We ran r2SCANh on Be8Cd8Ge16BiP31 (P1) and found that its formation energy is -0.20 eV atom⁻¹.